Simulation summary

We ran DFT-r2SCAN on PdAu2Bi (F-43m) and found that its average Bader volume of Pd is 17.6 Å³, its average Bader volume of Au is 19.9 Å³ and its average Bader volume of Bi is 20.0 Å³. When Li6MgBr2Cl6 (Fm-3m) is calculated with DFT-r2SCAN, the average Bader volume of Li is 3.8 Å³, the average Bader volume of Mg is 5.4 Å³, the average Bader volume of Br is 35.1 Å³ and the average Bader volume of Cl is 31.6 Å³. We ran DFT-r2SCAN on Mg3B7O13F boracite and found that its average Bader volume of Mg is 5.4 Å³, its average Bader volume of B is 1.2 Å³, its average Bader volume of O is 13.3 Å³ and its average Bader volume of F is 18.3 Å³. We ran r2SCAN+rVV10 on Tl2PoBr6 (P21/c) and found that its average Bader volume of Tl is 31.9 Å³, its average Bader volume of Po is 20.5 Å³ and its average Bader volume of Br is 36.3 Å³. We ran r2SCAN+rVV10 on Fr2LiAcBr6 (Fm-3m) and found that its average Bader volume of Fr is 45.6 Å³, its average Bader volume of Li is 3.8 Å³, its average Bader volume of Ac is 24.5 Å³ and its average Bader volume of Br is 41.6 Å³. When CsGdSe4 (P4/nbm) is calculated with r2SCAN+rVV10, the average Bader volume of Cs is 38.6 Å³, the average Bader volume of Gd is 17.1 Å³ and the average Bader volume of Se is 30.0 Å³. When YZr (Pmmn) is calculated with DFT-r2SCAN, the average Bader volume of Y is 25.6 Å³ and the average Bader volume of Zr is 29.9 Å³. We ran DFT-r2SCAN on Ba2MgB2S6 (R-3m) and found that its average Bader volume of Ba is 27.3 Å³, its average Bader volume of Mg is 5.8 Å³, its average Bader volume of B is 4.3 Å³ and its average Bader volume of S is 29.9 Å³. When KCu3Te2 (C2/m) is calculated with DFT-r2SCAN, the average Bader volume of K is 22.2 Å³, the average Bader volume of Cu is 14.4 Å³ and the average Bader volume of Te is 37.9 Å³. When LiGa(PO4)F (P-1) is calculated with DFT-r2SCAN, the average Bader volume of Li is 3.2 Å³, the average Bader volume of Ga is 6.6 Å³, the average Bader volume of P is 2.7 Å³, the average Bader volume of O is 14.6 Å³ and the average Bader volume of F is 12.4 Å³. We ran DFT-r2SCAN on VCoRu2 (P4/mmm) and found that its average Bader volume of V is 9.0 Å³, its average Bader volume of Co is 11.2 Å³ and its average Bader volume of Ru is 15.2 Å³. We ran r2SCAN+U+rVV10 on CuSb2F8 (C2/m) and found that its average Bader volume of Cu is 9.7 Å³, its average Bader volume of Sb is 17.0 Å³ and its average Bader volume of F is 15.1 Å³. We ran DFT-r2SCAN on Hf2Pt2InBi (I-42d) and found that its average Bader volume of Hf is 15.3 Å³, its average Bader volume of Pt is 27.1 Å³, its average Bader volume of In is 20.8 Å³ and its average Bader volume of Bi is 26.3 Å³. When BaZn3Sn4O12 (Im-3) is calculated with DFT-r2SCAN, the average Bader volume of Ba is 19.1 Å³, the average Bader volume of Zn is 10.1 Å³, the average Bader volume of Sn is 9.8 Å³ and the average Bader volume of O is 12.3 Å³. When CsMnHP3O10 (C2) is calculated with r2SCAN+U, the average Bader volume of Cs is 38.4 Å³, the average Bader volume of Mn is 7.8 Å³, the average Bader volume of H is 1.1 Å³, the average Bader volume of P is 2.9 Å³ and the average Bader volume of O is 16.8 Å³. When Mn(H2PO2)2 (R-3) is calculated with DFT-r2SCAN, the average Bader volume of Mn is 10.0 Å³, the average Bader volume of H is 10.8 Å³, the average Bader volume of P is 4.9 Å³ and the average Bader volume of O is 17.3 Å³.